Crystal, Space group, System, Functional, Remark, Result
Al3Sc, "Pm-3m, cubic", "unsupported (111) film with a thickness of 0.71 nm, made, slab of 3 atomic layers, ordered F adlayer (3.5 atoms/nm²) on the top surface", RPBE on rescaled r2SCAN geometries, not checked against measurements, "adsorption energy per F atom relative to ½ F2 (negative = bound, no ZPE) -4.25 eV"
normal O site near the interface of an amorphous Al2O3 film on amorphous InGaZn4O7, -, "0.1 Å into the amorphous Al2O3 from interface 1, total charge +1, reaction: O-H → H on another O, sought towards the channel's middle", r2SCAN + transition-state theory with a kT/h prefactor, one path at one site in one model; not checked against measurements, zero-point-corrected log10 of the reverse reaction rate in s⁻¹ at 125 °C 10.3; zero-point-corrected log10 of the reverse reaction rate in s⁻¹ at 400 °C 11.6
3C polytype of SiC (F-43m) in which antimony substitutes for 1.56% of the carbon atoms (7.6×10²⁰ dopants per cm³), -, "periodically repeated neutral dopants, lattice constants fixed at the undoped r2SCAN values, no SOC", HSE06 on r2SCAN geometries, not checked against measurements; the valence band edge is ill-defined, calculated VBM-referenced mean energy of the in-gap impurity band (IB) 0.25 eV; calculated energy of the in-gap impurity band bottom with respect to the valence band edge 0.16 eV; calculated in-gap impurity band maximum above the valence band edge 0.36 eV; electron occupancy of the impurity band in the bandgap 100 %; weight of the in-gap impurity states on the Sb site 27 %; combined contribution of the sites adjacent to the Sb dopant to the in-gap defect band 11 %
F on O's site in amorphous Ga-Zn oxide (Ga:Zn = 2:1), -, "at an O site originally bonded to Ga at 1.85 Å, Ga at 2.03 Å, Zn at 2.12 Å, Zn at 2.15 Å, Fermi level at the conduction band minimum, against ½F2 and ½O2", HSE06, a learned potential made the glass; not checked against measurements; one site in one model, formation energy in charge state +1 -0.48 eV
AuTe2I, "Pmma, orthorhombic", "r²SCAN geometry, b < c < a setting", LAK + Boltzmann transport with a constant mean free path, "not checked against measurements; without dispersion, so weakly bound layers or chains may lie too far apart; its Fermi surface is small, so slight doping could change this greatly", "orbital MR (B ⊥ I, Bλ = 100 T nm, three-axis average) 3.9 %; orbital MR (B ⊥ I, Bλ = 1000 T nm, three-axis average) 210 %; longitudinal orbital magnetoresistance Δρ/ρ at Bℓ = 100 T nm, averaged over three axes 0.26 %; longitudinal orbital magnetoresistance Δρ/ρ at Bℓ = 1000 T nm, averaged over three axes 1.9 %"
amorphous In-Zn-O with In:Zn = 1:5, -, "Zn atom (with a share of the trapped electrons; neighbours O at 1.95, 1.97 and 1.99 Å; nearest metal Zn at 2.63 Å; 2.49 Å from the defect) at interstitial H (charge -1; as a hydroxyl; nearest metals Zn at 2.4 Å, Zn at 2.5 Å, Zn at 2.5 Å, Zn at 2.6 Å and Zn at 2.7 Å)", HSE06 on r2SCAN geometries, "such values missed their lab check; a learned potential made the glass; metals trap two of the electrons, and in HSE06 such forms are almost never as stable as charge +1; includes a lasting rearrangement of the glass; the sign means little, as η is near 1", QCC C_Q for Zn-67 7.8 MHz; electric field gradient asymmetry parameter 0.95
fluorine interstitial in a-In2O3, -, "fluoride site at q = -1, F–In bond lengths 2.20, 2.23 and 2.25 Å, EF at the CBM, referenced to ½F2", HSE06 (relaxed in HSE06), a learned potential made the glass; not checked against measurements; one site in one model, formation energy in charge state -1 -3.00 eV
glassy GeS2, -, "one H2 molecule, one amorphous cell, at the diffusion path's bottleneck, nearest atom 2.47 Å from its center in the gas-free matrix, minimum penetrant–matrix distance H–S 2.48 Å", PBE0-D3(BJ) on r2SCAN+rVV10 geometries, not checked against measurements; a learned potential made the glass, "permeation barrier (highest point on the lowest-barrier path through the glass, relative to the free gas) 0.16 eV; migration barrier from the lowest-energy site to the highest saddle point on the most favorable path through the glass 0.31 eV"
rupture of the Ge–Si bond of GeH2(SiH3)-SiH3 (a molecular model of SiGe) by F⁻-assisted water attack in aqueous medium, -, "1 M etchant, +3 explicit H2O, direct reaction, no adduct formed", r2SCAN-D4/SMD//B3LYP-D4, this method missed its lab check, "G(reactant complex) − G(separated reactants) at 25 °C 21.6 kJ mol⁻¹; Gibbs free energy of the intermediate (bond cleaved, new group on the central atom) relative to the separated reactants at 25 °C 162.3 kJ mol⁻¹; G(product complex) − G(separated reactants) at 25 °C 39.0 kJ mol⁻¹"
intermediate formed when Ni(CH2CHCH2)2 undergoes gas-phase ligand exchange with Al(CH3)3 to yield Ni(CH2CHCH2)(CH3) and Al(CH2CHCH2)(CH3)2, -, "singlet, both breaking and forming bonds present", ωB97X-D3(BJ), -, relative entropy at 298 K and 1 bar (vs. separated reactants) -190.4 J/(mol K); Ni···Al separation in the additional bonding contact between the reactants 2.62 Å; Mayer bond order of the additional Ni–Al bond between the two reactants 0.16; net Hirshfeld charge on the first reactant moiety 0.14 e
a-SiO2 with a surface OH coverage of 4.1 per nm², -, "reaction O-H* + TiCl4 → O-TiCl3* + HCl at a full inhibitor layer of acetic acid (bound by AcOH + OH* → C2H3O2* + H2O; 3.4 per nm²), less one molecule per cell,, 1.45 nm² surface unit cell, gas-phase pressure of 10 Pa", transition-state theory on ωB97M-V//r2SCAN+rVV10, not checked against measurements; one patch of a glass that a learned potential made; the slab has a lower form; with estimated vibrations, "log10 of the net rate per site in s⁻¹ at 150 °C, ignoring competing reactions -1.4; log10 of the net rate per site in s⁻¹ at 250 °C, ignoring competing reactions -1.1; log10 of the net rate per site in s⁻¹ at 350 °C, ignoring competing reactions -0.9"
4H-SiC, "P6_3mc, hexagonal", "O in an interstitial position, 4H polytype, charge +1, spin 1/2, about Cs symmetry, nucleus: C with 4 Si at 1.86 to 1.93 Å, 3.07 Å from the atom with the most spin, mean of 2 alike", r2SCAN on HSE06 geometries, in a test radical the isotropic part was over 25% off the all-electron value, A_iso(¹³C) 8.66 MHz; ¹³C anisotropic hyperfine parameter b (A∥ = a + 2b) 1.99 MHz
SiCl3CH3* → SiCl2CH3* + Cl* on Ni/Si-terminated NiSi(111), -, -, harmonic transition-state theory on rev-vdW-DF2, this method missed its lab check on barriers, "log10 of the rate constant of the forward reaction in s⁻¹ at 200 °C 5.9; log10 of the rate constant of the forward reaction in s⁻¹ at 300 °C 7.0; log10 of the rate constant of the forward reaction in s⁻¹ at 400 °C 7.8; log10 of the reverse rate constant in s⁻¹ at 300 °C, per site at unit coverages -4.7; log10 of the reactive sticking coefficient at 300 °C -5.5"
beta-Si3N4, P63/m, "Si on N's site next to interstitial O, in its lowest form at each charge", HSE06, not checked against measurements, "relaxation volume in charge state -1 with the Fermi level at the valence band maximum 16.1 Å3; relaxation volume in charge state -1 with the Fermi level at the conduction band minimum 13.9 Å3; strain derivative of the defect formation energy, dE_f/dε, for biaxial tension in the (001) plane, q = -1, EF at the VBM -293 meV/%; dE_f/dε for uniaxial stress ∥ [100] (ε > 0 in tension, q = -1, EF = E_VBM, min. over orientations) -104 meV/%; formation energy change per unit tensile strain under [100] uniaxial stress, highest value over orientations, q = -1, EF at the valence band maximum -71 meV/%"
bare Co(0001), -, "reaction Ru(EtCp)2 → Ru(EtCp)* + EtCp* (Ru(EtCp)2 = bis(ethylcyclopentadienyl)ruthenium) at a full inhibitor layer of butanethiol (bound by BuSH → C4H9S* + ½ H2; 6.1 per nm²), less one molecule per cell,, 1.47 nm² cell, gas at 10 Pa", transition-state theory on rev-vdW-DF2//r2SCAN+rVV10, "not checked against measurements; a structure isn't fully relaxed; a surface atom is drawn up, over an unknown barrier; an inhibitor lifts off the surface, over an unknown barrier; from a constrained structure, not a true saddle; includes a rearrangement of the surface; the inhibitors move aside, over an unknown barrier; with estimated vibrations", "log10 of the surface reaction rate constant relative to the adsorbed state, k in s⁻¹, T = 250 °C -37.0"
WZ Al0.67Sc0.33N(0001) between Zr-terminated ZrB2(0001) plates with no voltage across them, -, "abrupt-interface single-domain slab with 8 cation planes, minority cations forming ordered zigzag chains, film lattice imposed in plane on AlB2-type ZrB2", TASK on r2SCAN+rVV10 geometries, "not checked against measurements; carriers spilled into the film in r2SCAN+rVV10, so barriers and fields reflect a pinned band edge, not the interface", electric field in the film perpendicular to the interfaces (positive in the polarisation direction) 10.3 MV/cm
zincblende InP, "F-43m, cubic", "Sn in an interstitial position, in the most stable geometry along its diffusion pathway", r2SCAN, a rival form or path lies close; this method missed its lab check, relaxation volume in charge state +2 with the Fermi level at the valence band maximum 36.1 Å3; relaxation volume in charge state +2 with the Fermi level at the conduction band minimum 63.5 Å3
Cl-terminated Si(100)-(2×1) (one Cl per dimer atom), -, "etch step (*O)(*Si)(*SiCl)SiCl + Cl2(g) → (*Si)(*SiCl)SiCl2 + *OCl (Cl2 breaking the Si-O back bond; O inserted in one of its back bonds), in-plane cell area of 1.18 nm²", rev-vdW-DF2//r2SCAN+rVV10, not checked against measurements, product energy minus the sum of the isolated reactant energies 1.67 eV
V3GeN, "Cmcm, orthorhombic", "r2SCAN-relaxed structure, a < c < b", r2SCAN + spin-orbit coupling, "a lower, magnetic state may exist", "(ρ₀λ)_a, constant mean free path 11.9 ×10⁻¹⁶ Ω m²; ρ₀λ product along b (constant mean free path approximation) 13.3 ×10⁻¹⁶ Ω m²; ρλ along the c axis at constant λ 10.7 ×10⁻¹⁶ Ω m²; product of bulk resistivity and electron mean free path ρ0λ (constant λ, conductivity averaged over directions) 11.9 ×10⁻¹⁶ Ω m²"
adsorbed Co(CO)2 on Si-terminated CoSi2(111), -, -, rev-vdW-DF2, -, smallest bond length between Co of the adsorbate and Si of the surface 2.36 Å; shortest Co-Co bond length at the adsorbate/surface interface 2.46 Å; smallest bond length between C of the adsorbate and Co of the surface 1.91 Å; longest Co–C bond in the adsorbed species 1.93 Å; longest C–O bond in the adsorbed species 1.18 Å
amorphous In-Ga-Zn oxide (In:Ga:Zn = 4:1:1), -, "O atom (bonded to 4 In; 3.29 Å from the defect) at an O vacancy (charge 0; the missing O was bonded to 3 In and 1 Ga; nearest metals Ga at 1.5 Å, In at 1.8 Å, In at 2.3 Å, In at 2.8 Å and In at 3.8 Å)", r2SCAN, such values missed their lab check; a learned potential made the glass, ¹⁷O quadrupole coupling constant (C_Q) -2.17 MHz; electric field gradient asymmetry parameter 0.54
amorphous phase of InGaZnO4 (270 K/ps quench), -, "O atom (bonded to 1 In, 1 Ga and 1 Zn; 3.70 Å from the defect) at an O vacancy holding two H (charge +2; as one H on metal and a hydroxyl; the missing O was bonded to 3 Zn; nearest metals Zn at 1.8 Å, Zn at 2.2 Å, Zn at 2.5 Å, Zn at 3.2 Å and In at 3.7 Å)", LAK on r2SCAN geometries, such values missed their lab check; a learned potential made the glass, ¹⁷O quadrupole coupling constant (C_Q) 4.48 MHz
the reaction SiH2* → SiH* + H* on Ni-terminated δ-Ni2Si(100) (axes b < a < c), -, -, harmonic transition-state theory on RPBE//rev-vdW-DF2, the surface itself rearranges, "log10 of the rate constant of the forward reaction in s⁻¹ at 200 °C 10.7; log10 of the rate constant of the forward reaction in s⁻¹ at 300 °C 11.1; log10 of the rate constant of the forward reaction in s⁻¹ at 400 °C 11.5; log10 of the reverse rate constant in s⁻¹ at 300 °C, per site at unit coverages 10.3"
pristine Cu(111), -, "dichlorobis(cyclopentadienyl)hafnium adsorbed on a full inhibitor layer of butanethiol (bound by BuSH → C4H9S* + ½ H2; 6.1 per nm²), supercell area of 1.48 nm²", optB88-vdW//r2SCAN+rVV10, not checked against measurements, "adsorption energy for molecular (undissociated) adsorption, negative if favorable -0.65 eV"